crystal, case, functional, remark, result
isolated slab with 6 metal-atom layers built from bulk antipolar Pbca Hf0.5Zr0.5O2 in the (100) orientation, "hkl for a 10.0 × 5.2 × 5.1 Å cell, Hf/Zr planes alternating, 1 × (O → 2 F) per face per 27 Å²", PBEsol on r2SCAN+rVV10 geometries, not checked against measurements; the bare film is only metastable, "energy change from the bare film (per O replaced by 2 F, taking up HF and giving off H2O, negative if favorable) -2.374 eV"
a free-standing (001) film of 6 cation layers cut from polar orthorhombic (Pca21) ZrO2, "polar axis c, with 1 × (OH⁻ added on the positive face and H⁺ added on the negative face) per 27 Å² cell", r2SCAN+rVV10, "not checked against measurements; rough, as the bare film leaves this phase", "energy change from the bare film (per pair of charges put on the faces, taking up H2O, negative if favorable) -1.026 eV"